Simulation summary

Mo3Si in Pm-3n, interstitial vanadium diffusion; r²SCAN; Bader charge of V (in the lowest state): 0.47 e; magnetic moment of V (in the lowest state): 0 μB; relaxation volume (in the lowest state): 20.1 Å³; shortest V-Mo distance (in the lowest state): 2.23 Å; shortest V-Si distance (in the lowest state): 2.29 Å
AlSc in Pm-3m, vanadium incorporated on the Al sublattice; r²SCAN; Bader charge of V: -0.46 e; magnetic moment of V: 2.38 μB; relaxation volume: 0.8 Å³; shortest V-Sc distance: 2.92 Å; shortest V-Al distance: 3.30 Å
one V atom on free-standing monolayer GaSe with one Se vacancy in the upper face, where it lands from above; r²SCAN+rVV10; Bader charge of V: 0.87 e; Hirshfeld moment of V: 2.83 μB; net spin moment: 3 μB; shortest V-Ga distance: 2.51 Å; shortest V-Se distance: 2.63 Å